First-principles data

formula; space group; case; theory; remark; result
cyclo[CH₂CH₂CHCHCH₂CHCHCH]* + O* → cyclo[CH₂CHCHCH₂CHCHCHCH]* + OH* on Cu(111); -; -; rev-vdW-DF2; this method missed its lab check; activation barrier from reactants adsorbed at infinite separation 0.56 eV
Si-O• centre near the interface of SiO₂ on Si(001), model 2; -; 3.4 Å into the amorphous SiO2 from interface 2, total charge 0, reaction: O-H → bare O + H in a nearby bond; HSE06; "one path at one site in one model; an end point may not be fully relaxed; not checked against measurements"; forward energy barrier 3.72 eV
bare amorphous InGaZnO4; -; Pt atom (bonded to 8 C) of intact adsorbed Pt(MeCp)Me3, coverage 0.86 per nm²; r2SCAN+rVV10; one small patch, and a learned potential made the glass; "d_min(Pt–C) 2.04 Å; longest Pt–C bond length 2.38 Å; vertical position with respect to the top non-H surface atom prior to adsorption 2.8 Å"
hexagonal GaN; -; Ni interstitial defect, charge +2, spin 1, about C3v symmetry, nucleus: Ga with 4 N at 1.93 to 2.01 Å, 4.07 Å from the atom with the most spin, mean of 3 alike; DD-PBE0 on HSE06 geometries; the isotropic part lacks core polarization; "⁶⁹Ga isotropic hyperfine coupling 31.2 MHz; axial hyperfine coupling constant b of ⁶⁹Ga (with A∥ = a + 2b) 4.38 MHz"
a-InZnO (In:Zn = 5:1); -; In atom (bonded to 6 O at 2.09 to 2.41 Å), pristine, quenched model 1; LAK on r2SCAN geometries; "such values missed their lab check, which had only other elements; a learned potential made the glass; the sign means little, as η is near 1"; ¹¹⁵In NMR quadrupolar coupling parameter C_Q -183 MHz
amorphous In-Ga-Zn oxide (In:Ga:Zn = 3:2:1); -; "In atom (bonded to 6 O; to 5 O without the defect; 2.81 Å from the defect) at an O vacancy (charge +2; the missing O was bonded to 3 In and 1 Ga; nearest metals Ga at 2.1 Å, In at 2.3 Å, In at 2.4 Å, In at 2.8 Å and Zn at 2.9 Å)"; r2SCAN; "such values missed their lab check, which had only other elements; a learned potential made the glass; includes a lasting rearrangement of the glass"; "¹¹⁵In NMR quadrupolar coupling parameter C_Q 163 MHz; quadrupolar asymmetry parameter ηQ 0.25"
single gas-phase pair of neutral Cl and As atoms; -; lowest-energy state found, zero impact parameter, as a function of c.m. collision energy; scalar-relativistic Hartree-Fock; not checked against measurements; "minimum interatomic separation R_min in a collision at 1 eV 1.745 Å; minimum interatomic separation R_min in a collision at 3 eV 1.657 Å; minimum interatomic separation R_min in a collision at 10 eV 1.489 Å; minimum interatomic separation R_min in a collision at 30 eV 1.278 Å; minimum interatomic separation R_min in a collision at 100 eV 1.000 Å; minimum interatomic separation R_min in a collision at 300 eV 0.737 Å"
HfCl4 adsorbed on α-cristobalite SiO2(101) with 4.9 OCH3 per nm²; -; coverage 0.61 per nm², intact; RPBE-D3//r2SCAN+rVV10; "not checked against measurements; distant slab atoms move, so it may depend on the cell's size"; E_ads (negative for stable adsorption) -0.54 eV
β-Si₃N₄; -; N antisite on the Si site, charge +1, Cs symmetry, local vibrational mode: the only one, mostly of atoms other than the defect's N, in a phonon gap; r2SCAN; -; "normalised kinetic energy distribution (KED) weight in the mode for a neighbouring N atom 1.53 Å away from the defect's N 0.24; normalised kinetic energy distribution (KED) weight in the mode for a neighbouring N atom 1.51 Å away from the defect's N 0.18; normalised kinetic energy distribution (KED) weight in the mode for a neighbouring N atom 1.55 Å away from the defect's N 0.14; normalised kinetic energy distribution (KED) weight in the mode for a neighbouring N atom 1.54 Å away from the defect's N 0.13"
anatase TiO2 with 1 La for Ti and 1 V for Ti in 8 formula units; -; lowest arrangement found, stress-free; HSE06 on r2SCAN+rVV10 geometries; "the same calculation in r2SCAN+rVV10 missed its lab check; the rutile cell is partly reconstructed; these methods wrongly put other TiO2 phases below rutile"; total energy referenced to the rutile polymorph -83.5 meV per formula unit
CH₃CH₂CH₃ on Al-terminated θ-CuAl₂(001); -; -; r2SCAN+rVV10//rev-vdW-DF2; the same calculation in rev-vdW-DF2 missed its lab check on binding energies; "harmonic ΔG_ads at 200 °C, 10 Pa 0.79 eV; harmonic ΔG_ads at 300 °C, 10 Pa 1.00 eV; harmonic ΔG_ads at 400 °C, 10 Pa 1.21 eV"
a-HfO₂ with a surface OH coverage of 6.7 per nm²; -; "reaction O-H* + Hf(NMe2)4 → O-Hf(NMe2)3* + HNMe2 (Hf(NMe2)4 = tetrakis(dimethylamido)hafnium) at a full inhibitor layer of aniline (bound by aniline + OH* → C6H6N* + H2O; 4.2 per nm²), less one molecule per cell,, A = 1.19 nm², P = 10 Pa"; transition-state theory on ωB97M-V//r2SCAN+rVV10; "not checked against measurements; a surface atom is drawn up, over an unknown barrier; an unconfirmed saddle; one patch of a glass that a learned potential made; with estimated vibrations"; "lg(r_net / s⁻¹) per site, competing pathways excluded, T = 150 °C -9.0; lg(r_net / s⁻¹) per site, competing pathways excluded, T = 250 °C -8.5; lg(r_net / s⁻¹) per site, competing pathways excluded, T = 350 °C -8.1"
2D GeS (monolayer, SnS prototype); -; biaxially strained by +1%, initialized in a polar state and then relaxed; PBEsol; not checked against measurements; "armchair lattice constant 4.072 Å; length of the zigzag lattice vector 3.774 Å; vertical centre-to-centre distance between the highest and lowest atoms 2.42 Å; off-center displacement of the metal ions along the armchair axis 0.377 Å; in-plane polarization P_2D 371 pC/m; Z_eff per metal atom over its polar displacement 4.7 e"
polar orthorhombic (Pca21) Hf₀.₅Zr₀.₅O₂ with Gd on 6.25% of the cation sites and compensating vacancies on 1.56% of the O sites; -; (001) layer biaxially strained by 0%, one Hf₁₅Zr₁₅Gd₂O₆₃ quasirandom cell, no configurational averaging; r2SCAN+rVV10; -; "mean Bader net atomic charge on gadolinium 2.20 e; mean Bader net atomic charge on hafnium 2.73 e; mean Bader net atomic charge on zirconium 2.68 e; mean Bader net atomic charge on oxygen -1.36 e"
TiO₂ (rutile); -; (111) film at +2% biaxial strain, space group C2, the ideal rutile cell's axes a ≤ b, single domain at 0 K and fixed strain; PBEsol; "the same calculation in r2SCAN+rVV10 missed its lab check; functionals give different space groups; undoped rutile TiO2 comes out much too soft"; "static relative permittivity εr (lowest principal value) 132; median eigenvalue of the static permittivity tensor εs 165; largest eigenvalue of the static dielectric tensor 710"
the gas-phase ion-pair formation e⁻ + Si(O)Me → SiO⁻ + CH3⁺ + e⁻; -; -; ωB97M-V//ωB97X-D3(BJ); not checked against measurements; Eth (thermochemical, 0 K) 10.59 eV
gas-phase ion-pair formation e⁻ + InEt → In⁺ + C2H5⁻ + e⁻; -; -; r2SCAN-D4//ωB97X-D3(BJ); not checked against measurements; Eth (thermochemical, 0 K) 8.07 eV
atomic H adsorbed on Mo(110) precovered with 1.1 PhEt per nm²; -; 1.75 nm² cell, PhEt: ethylbenzene; r2SCAN+rVV10//rev-vdW-DF2; the same calculation in rev-vdW-DF2 missed its lab check on clean surfaces; formation energy referenced to gas-phase H₂ -0.80 eV
second transition state in the aqueous cleavage of the Si-O bond of Si(OH)3-OSiH3 (a cluster model of SiO2) by acid hydrolysis with H3O⁺; -; "no further explicit waters, etchant at 1 mol/L, associative path; at this point: Si-O breaks"; ωB97M-V/SMD//B3LYP-D4; -; "Wiberg bond index of the Si–O bond to the leaving group 0.03; IAO-derived charge of the silicon center 1.99 e; IAO charge on the leaving O -0.88 e"
Hf1 O4 Si1; I4₁/amd, tetragonal; F-on-O substitution, charge 0, spin 1/2, about Cs symmetry, nucleus: Si with 3 O at 1.61 to 1.62 Å and 1 Si at 2.66 Å, with the most spin; DD-PBE0 on HSE06 geometries; this charge is never the stable one; site spin magnetisation (Voronoi-cell integration) 0.450 electrons
wurtzite AlN with Mg on 16.7% of the cation sites and Hf on 16.7% of the cation sites; -; (0001) film at -3% biaxial strain, one quasi-random Al32Mg8Hf8N48 cell; r2SCAN; not checked against measurements; √(C33^D/ρ) 8.23 km/s
anatase TiO₂ supercell of 8 formula units with 1 Zn and 2 Sb substituting for Ti; -; stress-free P2 structure, lowest-energy arrangement identified; LDA; not checked against measurements; calculated Eg 2.18 eV
gas-phase dissociation Co(allyl)(CO)2 → Co(CO)2 + allyl; -; -; PBE0-D3(BJ)//ωB97X-D3(BJ); not checked against measurements; dissociation energy at 0 K 2.44 eV
the reaction TaBr5* + H* → TaBr4* + HBr* on Si-terminated TaSi2(10-12); -; -; rev-vdW-DF2; "this method missed its lab check; the barrier may be far too high, as the path may not begin at the reactant's lowest pose"; activation barrier from reactants adsorbed at infinite separation 1.27 eV